First-principles data

Formula & Symmetry & Case & Theory & Result \\
\hline
Cd$_2$Mg$_2$STe$_2$Se & Amm2 & - & Hartree-Fock+SOC & volume 31.9 Å³ per atom \\
MgIn$_3$O & Pm$\bar{3}$m & on the lattice of MgY3O & LDA+U+SOC & density of states within about 0.2 eV of the Fermi level 0.435 states/eV per atom \\